Calculated properties

Nb$_{8}$AsP$_{7}$ in C2, no. 5, +0.5% uniaxial strain along [100] by PBE -> longest distance from As to its first shell of neighbours 2.604 Å, mean transverse strain -0.111 %
Ga$_{2}$PAs in Pmn2$_{1}$, no. 31, +1% biaxial strain in the (001) plane by PBEsol -> longest distance from As to its first shell of neighbours 2.458 Å, strain normal to the (001) plane -0.926 %
AlIn$_{5}$P$_{4}$As$_{2}$ in Cm, no. 8, +1% biaxial strain in the (001) plane by PBEsol -> longest distance from As to its first shell of neighbours 2.623 Å, strain normal to the (001) plane -0.599 %
Ga$_{6}$As$_{3}$PSb$_{2}$ in P1, no. 1, -1.5% biaxial strain in the (001) plane by PBEsol -> longest distance from As to its first shell of neighbours 2.482 Å, strain normal to the (001) plane 0.728 %
In4Al2N3As3 in Pmm2, -2% biaxial strain in the (001) plane by PBEsol -> longest distance from As to its first shell of neighbours 2.606 Å, strain normal to the (001) plane 2.945 %
Fe$_{4}$BaKAs$_{4}$ in C2/m, no. 12, +0.75% biaxial strain in the (100) plane by PBEsol -> longest distance from As to its first shell of neighbours 2.327 Å, strain normal to the (100) plane -1.059 %
AlGa$_{7}$P$_{3}$As$_{5}$ in Cm, no. 8, +1.5% uniaxial strain along [001] by PBE -> longest distance from As to its first shell of neighbours 2.507 Å, mean transverse strain -0.319 %
AlGa$_{2}$As$_{3}$ in Imm2, no. 44, -1.6% uniaxial strain along [010] by PBEsol -> longest distance from As to its first shell of neighbours 2.464 Å, mean transverse strain 0.391 %
Al$_{2}$InAs$_{2}$Sb in Imm2, no. 44, -0.8% uniaxial strain along [010] by PBEsol -> longest distance from As to its first shell of neighbours 2.634 Å, mean transverse strain 0.204 %
tungsten diarsenide in C2/m, no. 12, -1.6% biaxial strain in the (010) plane by PBE -> longest distance from As to its first shell of neighbours 2.971 Å, strain normal to the (010) plane 1.346 %
Ga$_{3}$In$_{2}$N$_{2}$As$_{3}$ in Imm2, no. 44, +1% uniaxial strain along [100] by PBE -> longest distance from As to its first shell of neighbours 2.607 Å, mean transverse strain -0.299 %
Ga$_{2}$In$_{3}$As$_{5}$ in Cm, no. 8, -2% biaxial strain in the (100) plane by PBE -> longest distance from As to its first shell of neighbours 2.681 Å, strain normal to the (100) plane 1.395 %
In$_{5}$N$_{2}$As$_{3}$ in C2, no. 5, -0.5% biaxial strain in the (001) plane by PBEsol -> longest distance from As to its first shell of neighbours 2.643 Å, strain normal to the (001) plane 0.492 %
Ga$_{3}$In$_{2}$P$_{3}$As$_{2}$ in Cm, no. 8, -2.25% biaxial strain in the (100) plane by PBE -> longest distance from As to its first shell of neighbours 2.659 Å, strain normal to the (100) plane 1.437 %
NaKGeAs$_{2}$ in Ima2, no. 46, -1% biaxial strain in the (001) plane by PBE -> longest distance from As to its first shell of neighbours 2.486 Å, strain normal to the (001) plane 0.797 %
MoAsI in Pnma, no. 62, -0.5% biaxial strain in the (001) plane by PBE+D3(BJ) -> longest distance from As to its first shell of neighbours 2.920 Å, strain normal to the (001) plane 0.264 %
GaAl3As4 in P2/m, +2% biaxial strain in the (100) plane by PBE -> longest distance from As to its first shell of neighbours 2.740 Å, strain normal to the (100) plane -1.686 %
KAsO2 in Pbcm, -1% biaxial strain in the (100) plane by PBEsol -> longest distance from As to its first shell of neighbours 1.858 Å, strain normal to the (100) plane 0.447 %
Al$_{4}$PAs$_{2}$Sb in Pm, no. 6, +1.6% uniaxial strain along [001] by PBEsol -> longest distance from As to its first shell of neighbours 2.507 Å, mean transverse strain -0.432 %
AlGa$_{3}$As$_{3}$Sb in Cm, no. 8, +1.6% uniaxial strain along [001] by r²SCAN -> longest distance from As to its first shell of neighbours 2.519 Å, mean transverse strain -0.348 %
Nb$_{2}$AsP in Imm2, no. 44, +1.6% biaxial strain in the (001) plane by PBEsol -> longest distance from As to its first shell of neighbours 2.611 Å, strain normal to the (001) plane -1.463 %
As$_{3}$N$_{5}$ in Imm2, no. 44, -2.4% biaxial strain in the (100) plane by r²SCAN -> longest distance from As to its first shell of neighbours 1.879 Å, strain normal to the (100) plane 0.230 %
NbTaAsP in Pmm2, no. 25, +0.75% biaxial strain in the (001) plane by r²SCAN -> longest distance from As to its first shell of neighbours 2.620 Å, strain normal to the (001) plane -0.654 %
Ga$_{3}$InP$_{2}$As$_{2}$ in Pmm2, no. 25, +1% biaxial strain in the (001) plane by PBEsol -> longest distance from As to its first shell of neighbours 2.594 Å, strain normal to the (001) plane -0.962 %